| formula | case | functional | ionization energy [eV] |
|---|---|---|---|
| HgS2SeTa | freestanding sheet | HSE06@PBE | 6.61 |